Computed values

| crystal | space group | case | functional | remark | result |
|---|---|---|---|---|---|
| the reaction HCOOH* → CHOH* + O* on Mo(110) | - | - | optB88-vdW//rev-vdW-DF2 | not checked against measurements | reaction energy (each species adsorbed separately) -1.10 eV |
| interstitial O near the interface of amorphous HfO2 on amorphous In3GaZn2O8 | - | 5.8 Å into the amorphous In3GaZn2O8 from interface 2, bonded to 1 O at charge +2, bonded to 1 Ga + 2 In + 1 Zn at charge -2 | HISS | one site in one model; the defect moves or rebonds away from this site; not converged with the cell's size; the same calculation in HSE06 missed its lab check | transition level above valence band of amorphous In3GaZn2O8 (0/-2) 2.08 eV |
| Au substituting for Si at the Σ13 (510)[001] symmetric tilt grain boundary in diamond-cubic Si | - | charge 0, one solute atom per 1.51 nm² | PBEsol | not checked against measurements | segregation energy from a substitutional site in bulk Si (negative if bound) (most stable site) -0.80 eV |
| a-SiO₂ (4.1 OH/nm²) | - | tricarbonyl(trimethylenemethane)ruthenium adsorbed on a full inhibitor layer of 2,2,6,6-tetramethyl-3,5-heptanedione (enol) (bound by Hthd + OH* → C11H19O2* + H2O; 1.4 per nm²), less one molecule per cell,, 1.45 nm² cell, gas at 10 Pa | transition-state theory on ωB97M-V//r2SCAN+rVV10 | not checked against measurements; one patch of a glass that a learned potential made; the slab has a lower form; with estimated vibrations | log10 of the equilibrium fractional coverage by the intact molecule, ignoring reactions (250 °C) -6.0 |
| reaction Ru(CH3C(O)CHC(CH2)O)(acac)2* → Ru(acac)2* + CH3C(O)CHC(CH2)O* on Ru(0001) | - | acac: acetylacetonate | optB88-vdW//rev-vdW-DF2 | this method puts whole depositions too far uphill; close to its periodic image, so may depend on the cell's size | reaction energy (each species adsorbed separately) -0.43 eV |
| Ge-N bond breaking by aqueous HCl etchant on surface-oxidized Ge nitride (surface cluster model Ge(OH)₃-NHGe(OH)₃) | - | 3 further explicit waters, etchant at 1 mol/L, its parts already together, associative path | ωB97M-V/SMD//B3LYP-D4 | this method missed its lab check; the change with temperature is unreliable | Gibbs energy barrier at 80 °C (largest rise from the reactants or any minimum reached first) 26.5 kJ/mol; log10 of the Eyring rate per bond in s⁻¹ (80 °C, 1 mol/L of preassociated etchant) 8.9 |
| Ta dopant on the Ga sublattice at the (10-10)-plane 180° domain wall in wurtzite GaN | - | the zigzag inversion boundary IDB*, charge +2, one defect per 99 Å² of wall | r2SCAN+rVV10 | not checked against measurements; uncorrected for its images' field, which can attract the wall | binding energy to the wall (positive if they attract) 0.204 eV; size of its energy difference between the two domains 0.000 eV |
| non-crystalline In-Ga oxide of metal composition In:Ga = 3:1 | - | O atom (neighbours Ga at 1.91 Å (which has 5 O), In at 2.09 Å (5 O), In at 2.35 Å (6 O), In at 2.40 Å (6 O); 2.88 Å from the defect) at an O vacancy (charge +2; the missing O was bonded to 2 In and 1 Ga; nearest metals In at 2.1 Å, Ga at 2.4 Å, In at 2.8 Å, In at 3.1 Å and In at 3.5 Å), 1 eV broadening, energy scale calibrated to ZnO's measured peak | LAK with a full core hole on r2SCAN geometries | not checked against measurements; a learned potential made the glass; includes a lasting rearrangement of the glass | peak cross-section of the O K-edge absorption (1st of 5 peaks) 0.89 Mb; peak cross-section of the O K-edge absorption (2nd of 5 peaks) 0.91 Mb; peak cross-section of the O K-edge absorption (3rd of 5 peaks) 0.64 Mb; peak cross-section of the O K-edge absorption (4th of 5 peaks) 0.52 Mb; peak cross-section of the O K-edge absorption (5th of 5 peaks) 0.35 Mb |
| SiBCN (amorphous, 8 at% H, model formula Si₂₈B₂₄N₅₄C₈H₁₀) | - | reaction B-C + H2 → B-H + H-C of one molecule with one B-C bond, at one 1.61 Å bond picked as typical, with the attacked B bonded to 2 N and 1 C, and the leaving C to 1 B and 3 Si at angles of 102°, 110° and 132° to the bond, before the molecule comes | r2SCAN+rVV10 | the glass is a bond-switching model | Bader charge of the attacked B 2.17 e; Bader charge of the leaving C -2.74 e |
| gaseous SiI3OCH(CH3)2 | - | - | PBE0-D3(BJ) | - | longest Si-I distance 2.44 Å |
| tetragonal (P42/nmc) ZrO2 with Mg on 3.12% of the cation sites and compensating vacancies on 1.56% of the O sites | - | clamped to the polar phase's (001) plane at -1% biaxial strain, in its own lowest orientation, one quasi-random Zr31MgO63 cell | HSE06 on r2SCAN+rVV10 geometries | not checked against measurements | calculated band gap (counting any defect levels) 5.63 eV |
| amorphous oxide with a metal composition of In:Ga:Zn = 4:1:1 | - | O atom (neighbours In at 2.06 Å (which has 5 O), In at 2.12 Å (5 O), In at 2.14 Å (5 O); 2.24 Å from the defect) at an O vacancy (charge +2; the missing O was bonded to 4 In; nearest metals In at 2.3 Å, In at 2.3 Å, In at 2.5 Å, In at 2.6 Å and Ga at 3.7 Å) | HSE06 ΔSCF on r2SCAN geometries | not checked against measurements; a learned potential made the glass; without the cell's charged background, about 0.2 eV higher per unit of positive charge | core-level O 1s binding-energy shift (relative to its element's mean in the defect-free film) 0.12 eV |
| Cl-covered W(110) (0.9 Cl atoms per nm² on the terrace) | - | etch step *WCl5 + *Cl → WCl6(g) (the W is an adatom, and takes Cl from the terrace), 1.13 nm² cell | rev-vdW-DF2//r2SCAN+rVV10 | not checked against measurements | desorption energy of the gaseous product (from its lowest adsorbed form found) 3.06 eV |
| a-InGaZnO₄ (6.9 OH/nm²) | - | tricarbonyl(trimethylenemethane)ruthenium adsorbed, 1.16 nm² cell | transition-state theory on r2SCAN+rVV10 | not checked against measurements; one patch of a glass that a learned potential made; the slab has a lower form | Arrhenius activation energy of molecular desorption (250 °C) 0.71 eV; log10 of the prefactor of molecular desorption in s⁻¹ (250 °C) 17.1; log10 of the rate constant of molecular desorption in s⁻¹ (150 °C) 8.7; log10 of the rate constant of molecular desorption in s⁻¹ (250 °C) 10.3; log10 of the rate constant of molecular desorption in s⁻¹ (350 °C) 11.4; log10 of the rate constant of molecular desorption in s⁻¹ (450 °C) 12.2 |
| aqueous-phase [In(C₄H₅O₆)(H₂O)₅]2+ | - | octahedral, singlet, ligand bound by 1 carboxyl O, protonated at alcohol O ×2 and carboxyl O; ligand, in any protonation state: L-tartrate | ωB97M-V/SMD//B3LYP-D4 with 12 explicit outer waters | - | total intrinsic atomic orbital charge on the outer waters 0.70 e |
| aluminum | Fm-3m | freestanding nanowire (growth direction [110], diameter 2.66 nm), 99 atoms per repeat | r2SCAN | - | mean change in bond length on relaxing from the ideal cut -0.2 %; largest distance between nuclei across the wire 26.3 Å |
| Sc substituting for Ga paired with O substituting for N at the 180° domain wall on (10-10) in wurtzite GaN | - | the zigzag inversion boundary IDB*, charge +1, defect at (0.333, 0.667, 0) and (-0.333, 0.333, 0) of the non-polar parent's cell, one defect per 99 Å² of wall, wall moving held flat | r2SCAN+rVV10 | not checked against measurements | barrier for the same area of wall without the defect 3.439 eV |
| free-standing θ-Al₂O₃(010) slab (C2/m) with 5 cation layers | - | indexed on a 11.8 × 2.9 × 5.6 Å cell, bare | one-shot HSE06 on r2SCAN+rVV10 orbitals and geometries | not checked against measurements | energy of the crystal that it was cut from relative to the bulk α (corundum, R-3c) phase 45.1 meV per cation |
| 3C-silicon carbide | - | complex of the Si vacancy and the H interstitial, 3C polytype, charge 0, spin 3/2, about C3v symmetry, nucleus: Si with 4 C at 1.88 to 1.89 Å, 4.61 Å from the atom with the most spin, mean of 3 alike | PBEsol on HSE06 geometries | a state with opposed spins is lower; not HSE06's ground state | net spin on the atom (in its Voronoi cell) 0.008 electrons |
| surface reaction CH₃NCH_ads → CH₃NC_ads + H_ads on single-crystal Cu(111) | - | - | RPBE//rev-vdW-DF2 | not checked against measurements | reaction energy (each species adsorbed separately) -0.06 eV |
| polar orthorhombic (Pca21) ZrO₂ | - | (111) film at -1% biaxial strain | r2SCAN | not checked against measurements | mean static permittivity (at fixed strain) 25.0; static permittivity normal to the film (at fixed strain) 25.8; mean optical permittivity 5.05; static permittivity along the long axis a (at fixed strain) 21.3; static permittivity along b (at fixed strain) 26.8; static permittivity along the polar axis c (at fixed strain) 26.8 |
| baddeleyite-type hafnium oxide | - | complex of a substitutional Zr impurity at the Hf site and an O self-interstitial, charge 0, on the O site with 3 Hf at 2.04 to 2.14 Å | r2SCAN | - | Bader charge of O (one atom 1.1 Å from the defect's centre) -0.71 e; Bader charge of O (one atom 1.6 Å from the defect's centre) -0.71 e; Bader charge of O (one atom 2.0 Å from the defect's centre) -1.28 e; Bader charge of O (one atom 2.2 Å from the defect's centre) -1.29 e; Bader charge of O (one atom 2.4 Å from the defect's centre) -1.36 e; Bader charge of Hf (one atom 2.7 Å from the defect's centre) 2.65 e |
| monoclinic arsenic triselenide | P2₁/c | H interstitial | r2SCAN+rVV10 with HSE06 band edges | a lower state may be missing | highest stable charge 1 e; lowest stable charge -1 e |
| rutile germanium dioxide | - | complex of a substitutional F impurity at the O site and a substitutional N impurity at the O site, charge 0 | r2SCAN | - | Bader charge of O (one atom 5.0 Å from the defect's centre) -1.30 e |